[r2SCAN ΔSCF on r2SCAN+rVV10 geometries] OH-terminated amorphous InGaZnO4 (6.9 OH nm⁻²), O atom (in ClMoO2; bonded to Mo; accepting an H bond from O; one of 2 alike) of reacted MoO2Cl2 (split into ClMoO2 (on O) and Cl (on Ga)), coverage 0.86 per nm² (remark: not checked against measurements; one small patch, and a learned potential made the glass; the surface is metastable, as it has a lower form; other products may be lower): O 1s core-level shift with respect to Mo-bound O in gaseous MoO2Cl2 = -2.37 eV, O 1s CLS in the initial-state approximation, relative to O bonded to Mo in isolated MoO2Cl2 molecules = -1.10 eV, screening term in ΔEB(O 1s) relative to Mo-bound O in MoO2Cl2(g) = -1.27 eV